a mean-field microkinetic model on r2SCAN+rVV10//rev-vdW-DF2 (worse than guessing on published processes) run on thermal ALD of Rh on Rh(211) from alternating pulses of (η5-C5H5)Rh(CO)2 and NH3, doses: 10 Pa for 2 s then 100 Pa for 10 s, with 5 s purges (remark: this model missed its lab check; every site acts as a step edge in the model; the precursor already loosens a ligand as it lands; the model has no sink for the precursor's carbon, so any that stays limits growth; the slab's lower magnetic state isn't used; no growth of Rh, with solid C favoured; that may be false, as this functional puts deposition too far uphill) finished: net Rh GPC at 100 °C = 0.019 atoms/nm², net Rh GPC at 200 °C = 0.00 atoms/nm², net Rh GPC at 300 °C = 0.00 atoms/nm²
a mean-field microkinetic model on optB88-vdW//rev-vdW-DF2 (worse than guessing on published processes) run on thermal ALD of RhSi on Si-terminated MnP-type RhSi(011) (axes b < a < c) from [RhCl(PF3)2]2, then SiH4, then H2, doses: 10 Pa for 2 s then 100 Pa for 10 s then 100 Pa for 10 s, with 5 s purges (remark: this model missed its lab check; growth from the precursor alone may be false; some by-products' volatility is assumed; saturation is unsure, as dense layers rebuild the surface; no growth of RhSi, with solid SiP favoured; that may be false, as this functional puts deposition too far uphill) finished: net Rh GPC at 200 °C = 0.089 atoms/nm², net Si GPC at 200 °C = 0.12 atoms/nm²